Crystal	System	Theory	Remark	Result
alpha-quartz SiO2	H interstitial neighboring a H interstitial, charge -1, spin 1/2, about C2 symmetry, nucleus: O with 2 Si at 1.58 to 1.69 Å, 2.61 Å from the atom with the most spin, mean of 2 alike	DD-PBE0 on HSE06 geometries	this charge is never the stable one	¹⁷O hyperfine coupling (Axx + Ayy + Azz)/3 -7.00 MHz; anisotropic ¹⁷O hyperfine coupling constant b (A∥ = a + 2b) -3.50 MHz; nuclear quadrupole coupling constant of ¹⁷O -5.48 MHz; site spin magnetisation (Voronoi-cell integration) 0.020 electrons
reaction CoCp(CO)2* → CoCp(CO)* + CO* on Co/Si-terminated CoSi(100)	-	harmonic transition-state theory on RPBE//rev-vdW-DF2	-	log₁₀ of the forward rate constant kf (s⁻¹) at 200 °C 7.5; log₁₀ of the forward rate constant kf (s⁻¹) at 300 °C 8.4; log₁₀ of the forward rate constant kf (s⁻¹) at 400 °C 9.0; log10 of the backward rate constant in site⁻¹ s⁻¹ at 300 °C and unit coverages -2.3; log10 of the reactive uptake coefficient per gas-surface collision at T = 300 °C -3.4
formation of the O⁺/CN⁻ ion pair in electron collisions with free NCO molecules	parent molecule: the neutral radical of the isocyanato ligand	ωB97M-V//ωB97X-D3(BJ)	not checked against measurements; unsure, as CCSD(T) disagrees	minimum energy thermochemically required for the reaction at 0 K 15.77 eV
decomposition of adsorbed Al(CH3CH(CH2)CH3)I2 to adsorbed AlI2 and CH3CH(CH2)CH3 on aluminum-terminated Al3Ti(110)	-	r2SCAN+rVV10//rev-vdW-DF2	the same calculation in rev-vdW-DF2 missed its lab check; an adsorbate has partly split	forward barrier Ea,fwd, referenced to the adsorbed reactant 0.39 eV
N dangling bond (backed by two Si) with added H near the interface of nitrided SiO2 on Si0.75Ge0.25(110) strained to Si	within Si0.75Ge0.25, 0.2 Å from interface no. 2	HISS	one site in one model; shallow levels aren't counted; a lower structure may be missing	equilibrium defect charge state across the full band gap of Si0.75Ge0.25 0.00 e
missing O atom near the interface of amorphous ZrO2 with amorphous SiO2	2.7 Å into the amorphous ZrO2 from interface 1, total charge +1, reaction: H in the O vacancy → the vacancy + H on a nearby anion	r2SCAN + harmonic transition-state theory	one path at one site in one model; only H's modes are counted; no tunnelling; not checked against measurements	kH/kD for the forward reaction at 125 °C 0.7; kH/kD for the forward reaction at 400 °C 1.0
clean NiSi(010) (Pnma setting, b the shortest axis)	surface Si atom (bonded to 4 Ni and Si, and to Br of the adsorbate; 0.1 Å above the adsorbate-free surface's top heavy atom; one of 2 alike) beside reacted Br2 (split into 2 × Br (on Si)), adsorbate coverage of 0.89 per nm²	RPBE ΔSCF on r2SCAN+rVV10 geometries	its lab check passed, but had no case like this; the thin slab distorts; the surface is metastable, as it has a lower form; other products may be lower	Si 2p3/2 core-level binding energy (CLBE, Fermi-level reference, aligned to one measured peak) 99.82 eV; Si 2p3/2 BE shift from the substrate signal 0.14 eV
ZnO	Mn interstitial, Δμi = 0 for all elements, relative to the elemental phases	r2SCAN with HSE06 band edges	a lower state may be missing; not checked against measurements	formation energy for EF in the middle of the band gap 0.02 eV; preferred defect charge q with the electron chemical potential at mid-gap 2 e